Simulation summary

NbFeB4 [P6/mmm, #191], neutral oxygen interstitial, 24-site supercell | PBEsol | density of states within about 0.4 eV of the Fermi energy: 0.353 states/eV per atom